Q: What does BEEF-vdW on rev-vdW-DF2 geometries give for an ordered monolayer of the amine C4H11N (R-NH2 → RNH2*, R = butyl) on bare hex-La₂O₃(0001) (3.74 molecules/nm², 2 per cell) (remark: this kind of calculation missed its lab check; such changes were mostly too negative)?
A: The change in work function on coating (the step in the vacuum level, with no band bending) is -1.20 eV.